First-principles data

Q: What does r2SCAN meta-GGA give for Ag2RaGeS4 (space group I-42m, No. 121)?
A: The E_f is -0.9 eV/atom.

Task: estimate the r2SCAN+rVV10 result for Nb2SrTl2O7 (space group C2/m, No. 12).
Answer: E_f -2.6 eV/atom